[r²SCAN] Sc3In on AlP (001): interface energy = -0.78 J/m²
[r²SCAN] Pt on 3C-SiC (001): interface energy = -0.36 J/m²
[r²SCAN] ZrSi on Si (110), with Sc segregated at the interface: interface energy = 0.65 J/m²
[r²SCAN] CoSi2 on Si(111), with segregated Ir: interface energy = -0.06 J/m²
[r²SCAN] Sb on CdTe (110): interface energy = 0.52 J/m²
[r²SCAN] ScGa2 on GaAs (001): interface energy = 0.35 J/m²
[r²SCAN] NbPtSi on Si (111): interface energy = 0.86 J/m²
[r²SCAN] MoNi4 on Si (110): interface energy = -1.42 J/m²
[r²SCAN] RuO2 on InP (001): interface energy = -2.30 J/m²
[r²SCAN] Ba on ZnTe (001): interface energy = -4.39 J/m²
[r²SCAN] YAu on ZnTe (001): interface energy = -0.30 J/m²
[r²SCAN] Cr on AlGaN2 (10-10): interface energy = 2.75 J/m²